DFT results

orthorhombic cesium nitrate (CsNO₃) in Pmmn, ε_biax = +1% in the (100) plane
functional: DFT (r2SCAN)
softest optical mode frequency at q = 0 (negative if unstable): 43.84 cm-1
average electronic part of the relative permittivity: 2.385
orientationally averaged refractive index in the long-wavelength limit: 1.544
experimental value: unstrained CsNO3 (hexagonal, P31): refractive index = 1.55

MoSi2-type Cr₂Al
functional: DFT (r2SCAN)
softest optical mode frequency at q = 0 (negative if unstable): 234.8 cm-1

tetragonal Rh₂CuAl₃ in P4/mmm
functional: DFT (PBEsol)
softest optical mode frequency at q = 0 (negative if unstable): 113.1 cm-1
phonon-limited basal-plane resistivity at 300 K: 6.972 uOhm cm
ρph(300 K) along c: 6.255 uOhm cm
electron-phonon coupling parameter: 0.161
electronic mean free path ℓ at 300 K: 32.79 nm

tetragonal Cd₃Pt₄Li in I4/mmm, at the lattice parameters of Cd₃Pt₄In
functional: DFT (r2SCAN)
softest optical mode frequency at q = 0 (negative if unstable): 58.75 cm-1

hexagonal BaCaOTe in P6₃mc
functional: DFT (r2SCAN)
softest optical mode frequency at q = 0 (negative if unstable): 47.88 cm-1
average electronic part of the relative permittivity: 4.215
orientationally averaged refractive index in the long-wavelength limit: 2.053
signed birefringence (nε − nω): -0.019

hexagonal Zr₃PtAl₃Si₂ in P6̄2m
functional: PET-OMat-S (machine-learned potential)
softest optical mode frequency at q = 0 (negative if unstable): 99.19 cm-1

tetragonal Sc₂HfCdC in P4/mmm
functional: PET-OMAD-S (machine-learned potential)
softest optical mode frequency at q = 0 (negative if unstable): 100.5 cm-1

rhombohedral Ta₃Nb₂ in R3̄m, at the lattice parameters of Ta₃Mo₂
functional: hybrid DFT (HSE06)
softest optical mode frequency at q = 0 (negative if unstable): 115.7 cm-1